Simulation summary

Formula & Symmetry & Case & Method & Remark & Formation energy [eV/atom] & lab value \\
\hline
Nb₂W₂Mo & C2/m & - & PET-MAD-S 1.6 (machine-learned potential) & - & -0.04 & - \\
YGa₃O₆ & R3 & - & PBEsol & doubtful: it includes the strain energy of another functional's geometry & -2.33 & - \\
Pt₈GeSi₇ & Pm & - & PBE & doubtful: it includes the strain energy of another functional's geometry & -0.61 & - \\
rhombohedral BiAlO3 & R3c & - & PBEsol & doubtful: it includes the strain energy of another functional's geometry & -2.22 & - \\
W₂MoS₃Se₃ & Cm & - & SevenNet-0+D3(BJ) (machine-learned potential) & - & -0.85 & - \\
ZnNiTe₂ & P3̄m1 & - & r2SCAN & doubtful: it includes the strain energy of another functional's geometry & -0.08 & - \\
MnReS₄ & P1̄ & isolated sheet, 1-layer & PBE+D3(BJ) & - & -0.59 & - \\
In₂TeSe & C2/m & - & rev-vdW-DF2 & - & -0.37 & - \\
SrPbTi₂O₆ & I4̄2m & - & PBEsol & - & -2.84 & - \\
SnSiO₄ & P4̄2₁m & - & PBE+D3(BJ) & doubtful: it includes the strain energy of another functional's geometry & -2.14 & - \\
BiSbSe2Te & R3m & - & r2SCAN+rVV10 & doubtful: it includes the strain energy of another functional's geometry & -0.27 & - \\
HfSeTe & P3m1 & isolated sheet, 1-layer & PBE+D3(BJ) & - & -0.95 & - \\
ScGa3O6 & R-3 & - & PBE & doubtful: it includes the strain energy of another functional's geometry & -2.13 & - \\
W₂MoS₅Se & Cm & - & PET-OMat-S+D3(BJ) (machine-learned potential) & - & -0.91 & - \\
Ta₃Nb₃As₂P₄ & Cm & - & PET-OMat-S (machine-learned potential) & - & -0.83 & - \\
InGaN₂ & Pmc2₁ & - & SevenNet-0 (machine-learned potential) & - & -0.19 & - \\
PtGe₂ & Pnnm & - & vdW-DF-cx & doubtful: it includes the strain energy of another functional's geometry & -0.36 & - \\
LaY₂BiSe₄ & P4/mmm & - & PBE & - & -1.36 & - \\
LaAsI₆ & R3 & - & LDA & - & -1.24 & - \\
In₉AlGa₂Se₁₂ & P31m & - & PBE+D3(BJ) & - & -0.50 & - \\
NbSi₃C₄ & P3m1 & - & PET-OMat-S (machine-learned potential) & - & -0.04 & - \\
AuInSb & Amm2 & - & optB88-vdW & doubtful: it includes the strain energy of another functional's geometry & 0.01 & - \\
Si₂SnGe & P31m & - & LDA & - & 0.09 & - \\
InSe & R3m & isolated sheet, 1-layer & PET-OMat-S+D3(BJ) (machine-learned potential) & - & -0.42 & - \\
K₄Na₄SiGe₃As₈ & C2 & - & PET-OMAD-S (machine-learned potential) & - & -0.33 & - \\
ZrMo₂S₆ & Cm & - & SCAN & doubtful: it includes the strain energy of another functional's geometry & -1.08 & - \\
wurtzite InSb & P6₃mc & - & PBEsol & - & -0.06 & InSb (zincblende, F-43m): formation enthalpy -30.5 kJ/mol (300 K) \\
Be₄La₂YScO₁₀ & P1 & - & PBE & doubtful: it includes the strain energy of another functional's geometry & -3.16 & - \\
W₂Te₃S & Cm & isolated sheet, 1-layer & LDA & doubtful: it includes the strain energy of another functional's geometry & -0.27 & - \\
Sb2SSeTe & R3m & sheet, 1 layer & PET-MAD-S 1.6+D3(BJ) (machine-learned potential) & - & -0.14 & - \\
Cu₄ZrPd₃ & Im3̄m & - & PET-OMat-S (machine-learned potential) & - & -0.15 & - \\
InCu3O2 & P2 & - & PBEsol & doubtful: it includes the strain energy of another functional's geometry & -0.36 & - \\